HfCu6Al intermetallic (Pmm2, orthorhombic) by r2SCAN meta-GGA => width of the hyperbolic region 0.00 eV, mean interband ε″ (800–2500 nm) 44